DFT results

[GGA-PBE] CrB-type vanadium monoboride, (001) facet, 5.9 Å film: mean distance to the nearest neighbour = 1.960 Å, distance between the film's outermost nuclei = 4.351 Å, shortest distance between two atoms = 1.739 Å
[GGA-PBE] CsCl-type IrAl, (110) facet, 12.7 Å film: density of states within about 0.2 eV of the Fermi level = 0.279 states/eV per atom